orthorhombic yttrium niobium oxide Y3NbO7 [Cmmm, no. 65] was studied in HSE06@PBE, where its calculated bandgap equals 4.73 eV.
Within vdW-DF2, monoclinic K6Si2O7 [P2_1/c, no. 14] (biaxially strained by +3% in the (100) plane) is found to have a calculated bandgap of 3.33 eV.